Calculated properties

With DFT (r2SCAN), we obtain for HfNb$_3$N$_4$ [#47] a crystal density of 9.750 g/cm³, a mean nearest-neighbour distance of 2.207 Å, a unit-cell edge length a of 3.119 Å, a unit-cell edge length b of 4.433 Å, a length of lattice vector c of 6.322 Å and a mean Nb-site bond distance (CN = 6) of 2.223 Å.
With DFT (r2SCAN), we obtain for La$_2$Se$_3$ [#15] a crystal density of 4.901 g/cm³, a mean nearest-neighbour distance of 2.976 Å, a unit-cell edge length a of 7.781 Å, a unit-cell edge length b of 12.68 Å, a length of lattice vector c of 7.498 Å and a lattice angle β of the conventional cell of 109.5 °. When La2Se3 (cubic, I-43d) is measured, the density is 6.15 g/cm³ (theoretical density).
With DFT (r2SCAN), we obtain for GeAl2ZrO6 [P-3m1] a crystal density of 4.589 g/cm³, a mean nearest-neighbour distance of 1.909 Å, a unit-cell edge length a of 3.383 Å, a length of lattice vector c of 11.46 Å and a mean Ge-site bond distance (CN = 6) of 2.328 Å.
Calculations on Ti2Cu2Si2AsP [P4mm] with DFT (r2SCAN) yield a crystal density of 5.666 g/cm³, a mean nearest-neighbour distance of 2.483 Å, a unit-cell edge length a of 3.502 Å, a length of lattice vector c of 9.196 Å and an average distance from the Ti site to the atoms in its nearest-neighbour shell of 2.722 Å.
With DFT (r2SCAN), we obtain for TaNbSi$_3$As [#8] a crystal density of 7.132 g/cm³, a mean nearest-neighbour distance of 2.582 Å, a unit-cell edge length a of 9.380 Å, a unit-cell edge length b of 2.885 Å, a length of lattice vector c of 8.248 Å and a lattice angle β of the conventional cell of 115.4 °.
Calculations on HfSe [#187] with DFT (r2SCAN) yield a crystal density of 11.12 g/cm³, a mean nearest-neighbour distance of 2.712 Å, a unit-cell edge length a of 3.510 Å, a length of lattice vector c of 3.604 Å and a mean Hf-site bond distance (CN = 6) of 2.712 Å.
With hybrid DFT (HSE06), we obtain for InP [P42/mnm] a crystal density of 4.470 g/cm³, a mean nearest-neighbour distance of 2.536 Å, a unit-cell edge length a of 7.199 Å, a length of lattice vector c of 4.180 Å and a mean In-site bond distance (CN = 4) of 2.560 Å. In experiments on InP (zincblende, F-43m), the density is 4810 kg/m³ (298 K).
With hybrid DFT (HSE06), we obtain for K$_3$Rh$_3$Te$_5$Se [#8] a crystal density of 5.840 g/cm³, a mean nearest-neighbour distance of 2.817 Å, a unit-cell edge length a of 7.000 Å, a unit-cell edge length b of 12.13 Å, a length of lattice vector c of 8.007 Å and a lattice angle β of the conventional cell of 107.0 °.
Calculations on Y2ZnFe3 [R-3m] with DFT-PBEsol yield a crystal density of 7.240 g/cm³, a mean nearest-neighbour distance of 2.684 Å, a unit-cell edge length a of 5.055 Å, a length of lattice vector c of 12.77 Å and a mean Fe-site bond distance (CN = 6) of 2.545 Å.
Calculations on ScNbO$_4$ [#88] with hybrid DFT (HSE06) yield a crystal density of 5.141 g/cm³, a mean nearest-neighbour distance of 1.919 Å, a unit-cell edge length a of 4.985 Å, a length of lattice vector c of 10.50 Å and a mean Sc-site bond distance (CN = 8) of 2.226 Å.
With DFT (r2SCAN), we obtain for Hf4GaAlN2 [P-6m2] a crystal density of 11.23 g/cm³, a mean nearest-neighbour distance of 2.403 Å, a unit-cell edge length a of 3.194 Å, a length of lattice vector c of 14.04 Å and a mean Hf-site bond distance (CN = 3) of 2.239 Å.
With DFT (r2SCAN), we obtain for HgGeO₃ [R-3c] a crystal density of 9.936 g/cm³, a mean nearest-neighbour distance of 1.994 Å, a unit-cell edge length a of 5.315 Å, a length of lattice vector c of 13.17 Å and a mean Hg-site bond distance (CN = 3) of 2.243 Å.